According to r2SCAN, K4Zn2GeSi (No. 38) has an energy of formation of -0.15 eV per atom.
At the r2SCAN level, Zr5Rh4Pd (No. 123) shows an energy of formation of -0.76 eV per atom.
According to r2SCAN+U, CsRbCuF4 (No. 63) has an energy of formation of -2.55 eV per atom.
According to r2SCAN+U, La3MnO6 (Cmc21) has an energy of formation of -3.31 eV per atom.
According to r2SCAN+rVV10, In3GaSb4 (No. 215) has an energy of formation of -0.19 eV per atom.
At the r2SCAN level, Y2ScZn2 (No. 127) shows an energy of formation of -0.27 eV per atom.
According to r2SCAN+rVV10, HgPdCl6 (P-31c) has an energy of formation of -0.69 eV per atom.
According to r2SCAN, Ca2Ir4AlGe3 (No. 115) has an energy of formation of -0.77 eV per atom.
According to r2SCAN, MnSi4P4 (No. 1) has an energy of formation of -0.22 eV per atom.
According to r2SCAN+rVV10, Cs2RbPbBr5 (Immm) has an energy of formation of -1.65 eV per atom.
At the r2SCAN level, SrCd11 (I41/amd) shows an energy of formation of -0.17 eV per atom.
According to r2SCAN, Mg3Ni2In4 (No. 12) has an energy of formation of -0.11 eV per atom.
At the r2SCAN level, Ba6IrAg2Au (No. 14) shows an energy of formation of -0.34 eV per atom.
At the r2SCAN level, Zr2Rh5Sb (No. 55) shows an energy of formation of -0.89 eV per atom.
At the r2SCAN+rVV10 level, C14H14O3P2S (P-1) shows an energy of formation of -0.28 eV per atom.
According to r2SCAN, Zr2CoRh (No. 26) has an energy of formation of -0.52 eV per atom.
According to r2SCAN, Sr3Pt2Zn3 (Cmcm) has an energy of formation of -0.64 eV per atom.
At the r2SCAN level, CaPtInGa (No. 36) shows an energy of formation of -0.82 eV per atom.
According to r2SCAN, ScFe4P12 (No. 204) has an energy of formation of -0.47 eV per atom.
According to r2SCAN+U, Cr4O3F9 (No. 1) has an energy of formation of -2.59 eV per atom.
At the r2SCAN level, Sr2Ag9In3 (Cmcm) shows an energy of formation of -0.22 eV per atom.
According to r2SCAN, Hf4NbC5 (No. 87) has an energy of formation of -1.01 eV per atom.
According to r2SCAN, Sc4NiGa (No. 15) has an energy of formation of -0.36 eV per atom.
At the r2SCAN+U level, CsAcCoO4 (No. 11) shows an energy of formation of -2.12 eV per atom.